Within r2SCAN, Ba4Pd8SbS15 [Cm] is found to have an a-axis lattice constant of 13.74 Å, a cell parameter along the b axis of 13.77 Å and a length of lattice vector c of 8.150 Å.
NbW2Mo5 [I4/mmm] was studied in r2SCAN, where its a-axis lattice constant equals 6.343 Å and its length of lattice vector c equals 6.341 Å.
Within PBEsol, FePtPdNi5 [Amm2] is found to have an a-axis lattice constant of 3.590 Å, a cell parameter along the b axis of 7.177 Å and a length of lattice vector c of 7.297 Å.
Within r2SCAN, vanadium replacing niobium (site 2 of 4) in Nb4MoCN4 [P3m1] (1 in 16) is found to have an a-axis lattice constant of 2.937 Å, a length of lattice vector c of 14.29 Å, a ⟨dNN⟩ (dopant site, 6-fold coordination) of 2.181 Å and a ΔV_atom/V_atom of -0.973 %.
Within r2SCAN, TiPt12In3 [P4/mmm] is found to have an a-axis lattice constant of 3.995 Å and a length of lattice vector c of 15.97 Å.
Within r2SCAN, Cs3ReO4 [I-42m] is found to have an a-axis lattice constant of 6.791 Å, a length of lattice vector c of 8.352 Å, a theoretical density of 5.596 g/cc, a mean nearest-neighbour distance of 2.273 Å and a minimum atomic pair distance r_min of 1.832 Å.
Lutetium replacing yttrium in YFeC [P4_2/mmc] (1 in 8) was studied in r2SCAN, where its a-axis lattice constant equals 3.673 Å, its length of lattice vector c equals 6.929 Å, its ⟨dNN⟩ (dopant site, 4-fold coordination) equals 2.487 Å and its ΔV_atom/V_atom equals -0.908 %.
Ti6NbMoC4 [R3m] was studied in r2SCAN, where its a-axis lattice constant equals 6.080 Å and its length of lattice vector c equals 14.78 Å.
BaSrZnBi2 [Cmc2_1] was studied in r2SCAN, where its a-axis lattice constant equals 4.856 Å, its cell parameter along the b axis equals 18.53 Å, its length of lattice vector c equals 7.958 Å, its theoretical density equals 6.568 g/cc, its mean nearest-neighbour distance equals 3.104 Å and its mean bond length at the Zn site for 6-fold coordination equals 3.064 Å.
Thallium replacing indium in Mg4Pd3In [P4/mmm] (25% Tl) was studied in r2SCAN, where its a-axis lattice constant equals 4.422 Å, its length of lattice vector c equals 7.032 Å, its ⟨dNN⟩ (dopant site, 12-fold coordination) equals 3.021 Å and its ΔV_atom/V_atom equals 0.537 %.
Within PBEsol, Ta substituting for Nb (site 3 of 4) in Nb4V3C2N5 [Imm2] (25% Ta) is found to have an a-axis lattice constant of 3.027 Å, a cell parameter along the b axis of 4.302 Å, a length of lattice vector c of 21.21 Å, a ⟨dNN⟩ (dopant site, 6-fold coordination) of 2.161 Å and a ΔV_atom/V_atom of -0.002 %.
Cadmium replacing aluminum in ScIn2Al2N5 [Imm2] (1 in 10) was studied in r2SCAN, where its a-axis lattice constant equals 3.356 Å, its cell parameter along the b axis equals 17.09 Å, its length of lattice vector c equals 4.644 Å, its ⟨dNN⟩ (dopant site, 4-fold coordination) equals 2.235 Å and its ΔV_atom/V_atom equals 1.936 %.
Cobalt replacing palladium (next to 12 Pd) in CaPd7 [Fm-3m] (1 in 28) was studied in r2SCAN, where its a-axis lattice constant equals 7.953 Å, its ⟨dNN⟩ (dopant site, 12-fold coordination) equals 2.780 Å and its ΔV_atom/V_atom equals -0.419 %.
InGa2BP4 [R3m] was studied in r2SCAN, where its a-axis lattice constant equals 3.780 Å and its length of lattice vector c equals 37.58 Å.
Within r2SCAN, selenium replacing phosphorus in CrNi5P [P4/mmm] (1 in 4) is found to have an a-axis lattice constant of 3.590 Å, a length of lattice vector c of 6.263 Å, a ⟨dNN⟩ (dopant site, 8-fold coordination) of 2.298 Å and a ΔV_atom/V_atom of 1.888 %.
Within r2SCAN, zinc replacing lithium (3-fold site) in Li2TiTeO6 [R3] (1 in 8) is found to have an a-axis lattice constant of 5.074 Å, a length of lattice vector c of 13.49 Å, a ⟨dNN⟩ (dopant site, 3-fold coordination) of 1.970 Å and a ΔV_atom/V_atom of 1.780 %.
Chlorine replacing selenium (next to 3 Mg and 3 Sc) in MgScSe2 [P-3m1] (1 in 18) was studied in r2SCAN, where its a-axis lattice constant equals 3.858 Å, its length of lattice vector c equals 19.07 Å, its ⟨dNN⟩ (dopant site, 6-fold coordination) equals 2.902 Å and its ΔV_atom/V_atom equals 0.143 %.
Within r2SCAN+rVV10, scandium replacing bismuth in rhombohedral bismuth(III) selenide [R-3m] (1 in 14) is found to have an a-axis lattice constant of 4.125 Å, a length of lattice vector c of 29.28 Å, a ⟨dNN⟩ (dopant site, 6-fold coordination) of 2.757 Å and a ΔV_atom/V_atom of -0.971 %.
Silicon replacing arsenic in Ti4N2AsSb [P-6m2] (1 in 4) was studied in r2SCAN, where its a-axis lattice constant equals 3.209 Å, its length of lattice vector c equals 12.26 Å, its ⟨dNN⟩ (dopant site, 6-fold coordination) equals 2.615 Å and its ΔV_atom/V_atom equals -0.252 %.
Within r2SCAN, hafnium replacing calcium in CaRuPd2Ga4 [R-3m] (1 in 4) is found to have an a-axis lattice constant of 4.214 Å, a length of lattice vector c of 26.05 Å, a ⟨dNN⟩ (dopant site, 6-fold coordination) of 2.891 Å and a ΔV_atom/V_atom of -3.752 %.
Ga substituting for Au in AuAl [Pnma] (25% Ga) was studied in r2SCAN (remark: doubtful: the cells may differ in a second way, such as a distortion that only some of them made, so their differences needn't come from the stated change), where its a-axis lattice constant equals 6.482 Å, its cell parameter along the b axis equals 3.457 Å, its length of lattice vector c equals 6.204 Å, its ⟨dNN⟩ (dopant site, 10-fold coordination) equals 2.845 Å and its ΔV_atom/V_atom equals 0.307 %.
Within r2SCAN, La2Pt3NiIn2 [P3m1] is found to have an a-axis lattice constant of 4.591 Å, a length of lattice vector c of 9.544 Å, a theoretical density of 10.97 g/cc, a mean nearest-neighbour distance of 2.775 Å and a minimum atomic pair distance r_min of 2.681 Å.
Ge substituting for Si in Ir2Si [Pnma] (1 in 8) was studied in r2SCAN, where its a-axis lattice constant equals 5.294 Å, its cell parameter along the b axis equals 3.995 Å, its length of lattice vector c equals 7.686 Å, its ⟨dNN⟩ (dopant site, 7-fold coordination) equals 2.517 Å and its ΔV_atom/V_atom equals 0.738 %.
Phosphorus replacing germanium (next to 1 Ge, 1 Si and 2 Sn) in Sn2SiGe2 [Cm] (6.25% P) was studied in r2SCAN, where its a-axis lattice constant equals 21.97 Å, its cell parameter along the b axis equals 4.237 Å, its length of lattice vector c equals 5.962 Å, its ⟨dNN⟩ (dopant site, 4-fold coordination) equals 2.509 Å and its ΔV_atom/V_atom equals -0.029 %.
Tin replacing indium (site 1 of 3) in In6GaSb7 [C2/m] (1 in 18) was studied in r2SCAN, where its a-axis lattice constant equals 14.06 Å, its cell parameter along the b axis equals 4.282 Å, its length of lattice vector c equals 12.89 Å, its ⟨dNN⟩ (dopant site, 6-fold coordination) equals 3.050 Å and its ΔV_atom/V_atom equals 0.144 %.
Within r2SCAN, platinum replacing nickel in ScNi6Si6 [P6/mmm] (16.7% Pt) is found to have an a-axis lattice constant of 4.978 Å, a length of lattice vector c of 7.602 Å, a ⟨dNN⟩ (dopant site, 10-fold coordination) of 2.536 Å and a ΔV_atom/V_atom of 5.083 %.
PbSnTe2 [P4/mmm] was studied in r2SCAN, where its a-axis lattice constant equals 4.565 Å, its length of lattice vector c equals 6.456 Å, its theoretical density equals 7.172 g/cc, its mean nearest-neighbour distance equals 3.228 Å and its mean bond length at the Te site for 6-fold coordination equals 3.228 Å.
Cobalt replacing manganese (next to 2 Fe and 6 Mn) in Mn3Fe4 [Fmm2] (16.7% Co) was studied in PBEsol (remark: doubtful), where its a-axis lattice constant equals 2.780 Å, its cell parameter along the b axis equals 3.924 Å, its length of lattice vector c equals 27.76 Å, its ⟨dNN⟩ (dopant site, 8-fold coordination) equals 2.417 Å and its ΔV_atom/V_atom equals 1.076 %.
Within r2SCAN, Ag substituting for Mg in Sr2MgZn [Fm-3m] (1 in 8) is found to have an a-axis lattice constant of 8.042 Å, a ⟨dNN⟩ (dopant site, 8-fold coordination) of 3.379 Å and a ΔV_atom/V_atom of -1.503 %.
Pb substituting for Ru in CsCl-type RuSi [Pm-3m] (1 in 16) was studied in r2SCAN, where its a-axis lattice constant equals 2.954 Å, its ⟨dNN⟩ (dopant site, 8-fold coordination) equals 2.725 Å and its ΔV_atom/V_atom equals 4.243 %.
Within r2SCAN, silicon replacing aluminum in Ag4Zn2Al [Cmmm] (1 in 4) is found to have an a-axis lattice constant of 6.972 Å, a cell parameter along the b axis of 8.166 Å, a length of lattice vector c of 4.157 Å, a ⟨dNN⟩ (dopant site, 12-fold coordination) of 2.793 Å and a ΔV_atom/V_atom of -0.300 %.
Within PBEsol, Mg11AuZn2Ga2 [P1] (middle pair) is found to have an a-axis lattice constant of 8.367 Å, a cell parameter along the b axis of 9.592 Å, a length of lattice vector c of 9.580 Å and a shortest Au···Au pair distance d_min of 4.173 Å.